DFT results

initially clean monoclinic HfO2(-111) with 6.9 × 10¹⁴ O atoms per cm² replaced, each by 2 Br atoms, 1.31 nm² cell / HSE06//r2SCAN+rVV10 (remark: a rebuilt layer, which a real surface needn't reach) / shift of the vacuum level from the unmodified surface (against the potential deep in the slab): 2.15 eV
reaction Si2Cl6* → 2 SiCl3* on Si-terminated IrSi(011) (axes b < a < c) precovered with 7.6 Cl per nm², 1.57 nm² cell / optB88-vdW//rev-vdW-DF2 (remark: the same calculation in rev-vdW-DF2 missed its lab check on clean surfaces' barriers; the layer rearranges into a higher form than its reference, and a lower one may exist; only an estimate, as no saddle converged; the clean surface's value is doubtful; it binds differently on the clean surface) / energy of the transition state less that on the clean surface, both relative to the gas: 2.68 eV